Simulation summary

Mg₃Co₂Ge (111) [No. 227], slab: large by r2SCAN meta-GGA -> DFT-r2SCAN adsorption energy of atomic chlorine -2.32 eV, E_ads of OH (r2SCAN) -1.97 eV, atomic chlorine adsorption energy minus OH adsorption energy from the r²SCAN meta-GGA -0.35 eV
Fe5Al6 [Immm], (123) surface by r2SCAN meta-GGA -> DFT-r2SCAN adsorption energy of atomic chlorine -1.58 eV
Ti₃S₄ (10-10) [No. 176], slab: large by r2SCAN meta-GGA -> DFT-r2SCAN adsorption energy of atomic chlorine -3.59 eV, E_ads of OH (r2SCAN) -3.16 eV, atomic chlorine adsorption energy minus OH adsorption energy from the r²SCAN meta-GGA -0.43 eV
Cu₂Al (001) [No. 63], slab: large by r2SCAN meta-GGA -> DFT-r2SCAN adsorption energy of atomic chlorine -0.91 eV
Mg₁₀Cu₉Si₂ (001) [No. 42], slab: large by r2SCAN meta-GGA -> DFT-r2SCAN adsorption energy of atomic chlorine -1.96 eV, E_ads of OH (r2SCAN) -1.73 eV, atomic chlorine adsorption energy minus OH adsorption energy from the r²SCAN meta-GGA -0.23 eV
BiCuS [P1] by r2SCAN meta-GGA (remark: −0.66 eV and −1.25 eV on other faces) -> DFT-r2SCAN adsorption energy of atomic chlorine -0.64 eV
Hf2TiN [P63/mmc], (0001) surface, slab: large by r2SCAN meta-GGA -> DFT-r2SCAN adsorption energy of atomic chlorine -3.15 eV, E_ads of OH (r2SCAN) -2.93 eV, atomic chlorine adsorption energy minus OH adsorption energy from the r²SCAN meta-GGA -0.22 eV
Ni4GeSi [P21/m], slab: large by r2SCAN meta-GGA -> DFT-r2SCAN adsorption energy of atomic chlorine -1.22 eV
Mg3In4 [I4/mmm], (001) surface, slab: large by r2SCAN meta-GGA -> DFT-r2SCAN adsorption energy of atomic chlorine -0.86 eV
CuAl (110) [No. 221], slab: large by r2SCAN meta-GGA -> DFT-r2SCAN adsorption energy of atomic chlorine -1.04 eV